Computed values

r²SCAN+U+rVV10 predicts that Br4 Co1 Rb2 [Pnma] has an effective mass of holes in the b direction of 2.5 mₑ, a m*h,a of 7.2 mₑ and a hole eff. mass (c direction) of 32 mₑ. r²SCAN+rVV10 gives Ba1 Br8 Mg1 Sr2 [P2/m] a hole mass 21° off [101] of 3.0 mₑ, a hole mass 23° off [10−1] of 13 mₑ and an effective mass of holes in the b direction of 18 mₑ. r²SCAN+rVV10 predicts that C₁₈H₂₀CuN₄O₆ [P-1] has a hole mass 12° off [101] of 6.4 mₑ and a hole mass 7° off [10−1] of 12 mₑ. r2SCAN predicts that O8 Rb3 Sm1 V2 [P-3m1] has a mh* (ab plane) of 4.4 mₑ and a hole eff. mass (c direction) of 4.1 mₑ. r²SCAN+rVV10 predicts that Ag1 Cs1 Te3 U1 [Cmcm] has a hole eff. mass (c direction) of 1.8 mₑ, a m*h,a of 8.4 mₑ and an effective mass of holes in the b direction of 36 mₑ. r2SCAN predicts that Li2AgBiF6 [R3] has a mh* (ab plane) of 9.8 mₑ and a hole eff. mass (c direction) of 43 mₑ. r2SCAN predicts that O8 Pt3 Sr2 [C2/m] has a hole mass 9° off the a-axis of 2.0 mₑ, an effective mass of holes in the b direction of 5.3 mₑ and a m* of holes at 9° from the normal to (001) of 5.9 mₑ. r²SCAN+rVV10 gives C₁₅H₁₈N₂O₂ [P1] a hole effective mass mh* at 18° from the b* axis of 11 mₑ and a hole mass 9° off the a-axis of 16 mₑ. r²SCAN+rVV10 predicts that Br10 Cs4 Sn3 [I4/mmm] has a mh* (ab plane) of 0.091 mₑ. r²SCAN+U predicts that F3 O3 V2 [P1] has a hole mass 12° off [1−10] of 17 mₑ and a hole mass 11° off [11−1] of 27 mₑ. r2SCAN predicts that C2 O6 Rb1 Sm1 [C2/c] has a hole mass 18° off [101] of 2.7 mₑ, an effective mass of holes in the b direction of 4.8 mₑ and a hole mass 6° off [10−1] of 17 mₑ. r²SCAN+rVV10 predicts that C₂₀H₁₉ClN₂O [P1] has a hole mass 18° off [10−1] of 14 mₑ and a hole mass 16° off [101] of 17 mₑ. r²SCAN+rVV10 predicts that Ag1 Rb1 S1 Se2 Zr1 [P2₁/m] has an effective mass of holes in the b direction of 0.35 mₑ, a m*h (∥ [101]) of 1.1 mₑ and a hole mass 9° off [10−1] of 17 mₑ. r²SCAN+rVV10 predicts that ordered Hg₀.₅Zn₀.₅Se [Pnma] has an effective mass of holes in the b direction of 0.14 mₑ, a m*h,a of 1.3 mₑ and a hole eff. mass (c direction) of 2.4 mₑ. r²SCAN+U predicts that Cs2 N4 Ni1 O12 [P-1] has an effective mass of holes at 11° to the bc-plane normal of 31 mₑ. r²SCAN+rVV10 predicts that C15H14FNO2 [C2] has an effective mass of holes in the b direction of 2.6 mₑ. r²SCAN+rVV10 predicts that Br7 Ru1 Tl3 [P1] has a m*h (∥ [110]) of 1.5 mₑ and a hole mass 10° off [1−10] of 2.9 mₑ. r2SCAN predicts that HoSeF [Pnma] has an effective mass of holes in the b direction of 0.38 mₑ, a m*h,a of 1.2 mₑ and a hole eff. mass (c direction) of 3.2 mₑ. r2SCAN predicts that Ce1 O4 Pb1 Rb2 [P2/m] has a hole mass 2° off the a-axis of 0.56 mₑ, an effective mass of holes in the b direction of 1.6 mₑ and a m* of holes at 2° from the normal to (001) of 4.9 mₑ. r²SCAN+rVV10 gives As1 Se3 Sr1 [P2₁/c] a hole mass 18° off [101] of 0.94 mₑ, a hole mass 15° off [10−1] of 2.4 mₑ and an effective mass of holes in the b direction of 3.9 mₑ. r2SCAN predicts that Al1 F6 In1 Mg1 [P312] has a mh* (ab plane) of 2.1 mₑ and a hole eff. mass (c direction) of 1.4 mₑ. r2SCAN gives Au1 F2 Rb1 [P6₃/mmc] a mh* (ab plane) of 2.2 mₑ. r2SCAN predicts that stillwellite-type BaBPO₅ has a mh* (ab plane) of 5.4 mₑ and a hole eff. mass (c direction) of 0.98 mₑ. r²SCAN+rVV10 gives As2 Rb8 Se1 [Immm] a m*h,a of 2.1 mₑ, an effective mass of holes in the b direction of 2.3 mₑ and a hole eff. mass (c direction) of 3.9 mₑ. r²SCAN+rVV10 predicts that K2GeSeS2 [C2/m] has an effective mass of holes in the b direction of 1.2 mₑ, a m* of holes at 10° from the normal to (001) of 1.6 mₑ and a hole mass 10° off the a-axis of 4.4 mₑ. r²SCAN+U gives Mg3 Ni5 O8 [R-3m] a mh* (ab plane) of 2.1 mₑ and a hole eff. mass (c direction) of 1.5 mₑ. r2SCAN predicts that Al3 B4 O12 Pr1 [C2/c] has an effective mass of holes in the b direction of 2.0 mₑ, a m*h (∥ [101]) of 4.7 mₑ and a hole mass 23° off [10−1] of 23 mₑ. r²SCAN+rVV10 gives Na2 S4 W1 [I-42m] a mh* (ab plane) of 1.1 mₑ and a hole eff. mass (c direction) of 1.0 mₑ. r²SCAN+U predicts that CdUMoO6 [P42nm] has a mh* (ab plane) of 4.1 mₑ and a hole eff. mass (c direction) of 1.1 mₑ. r²SCAN+rVV10 predicts that C8H15ClN2O [P-1] has a hole mass 8° off [1−10] of 2.0 mₑ and a hole mass 9° off [110] of 12 mₑ. r²SCAN+U predicts that NaMo2O2(PO4)(P2O7) [P-1] has a m*h,a of 4.0 mₑ. r²SCAN+rVV10 predicts that Cl6 In1 K1 Zr1 [P-31c] has a mh* (ab plane) of 0.78 mₑ and a hole eff. mass (c direction) of 1.1 mₑ.